Calculated properties

Crystal & Space group & experiment & Functional & Result \\
\hline
ordered Sr$_{0.8}$Ca$_{0.2}$O & I4/m & - & r2SCAN0 & electronic dielectric constant 3.23; lowest zone-centre optical mode frequency 135 1/cm; wavenumber of the highest vibrational mode at the Brillouin zone center with TO–LO splitting 512 1/cm \\
ordered Mg$_{0.2}$Zn$_{0.8}$O & P3m1 & - & r²SCAN & electronic dielectric constant 3.95; lowest zone-centre optical mode frequency 35 1/cm; wavenumber of the highest vibrational mode at the Brillouin zone center with TO–LO splitting 648 1/cm; mean wavenumber of the polar vibrational modes 401 1/cm \\
CuNiMnO$_4$ & Imma & - & HSE06, on the structure from r2SCAN+U & electronic dielectric constant 5.90 \\
CdInCrS$_4$ & Imma & - & PBEsol+U, on the structure from r2SCAN & electronic dielectric constant 8.29 \\
Sr$_3$VO$_6$ & Cmc2$_1$ & - & HSE06, on the structure from r2SCAN & electronic dielectric constant 5.08 \\
Zn$_2$GaO$_2$N & Cmc2$_1$ & - & r2SCANh & electronic dielectric constant 4.33; lowest zone-centre optical mode frequency 85 1/cm; wavenumber of the highest vibrational mode at the Brillouin zone center with TO–LO splitting 725 1/cm \\
B3 beryllium telluride & - & electronic permittivity 7 (zinc blende, 298 K, infrared reflection) & r²SCAN & electronic dielectric constant 6.90 \\
ZnBeSe$_2$ & I$\bar{4}$2d & - & HSEsol & electronic dielectric constant 5.92; lowest zone-centre optical mode frequency 90 1/cm; wavenumber of the highest vibrational mode at the Brillouin zone center with TO–LO splitting 539 1/cm \\
BaHo$_2$NiO$_5$ & Immm & - & HSE06, on the structure from r2SCAN+U & electronic dielectric constant 4.12 \\
stannite-type CuZn$_2$GaS$_4$ & - & - & r²SCAN & electronic dielectric constant 6.29; lowest zone-centre optical mode frequency 87 1/cm; wavenumber of the highest vibrational mode at the Brillouin zone center with TO–LO splitting 379 1/cm; mean wavenumber of the polar vibrational modes 279 1/cm \\
Ba6ZrO8 & Fm-3m & - & r²SCAN & electronic dielectric constant 3.67; lowest optical phonon frequency 26 1/cm; wavenumber of the highest vibrational mode at the Brillouin zone center with TO–LO splitting 544 1/cm \\
ZnGaPS & R3m & - & r2SCANh & electronic dielectric constant 6.90; lowest zone-centre optical mode frequency 79 1/cm; wavenumber of the highest vibrational mode at the Brillouin zone center with TO–LO splitting 409 1/cm \\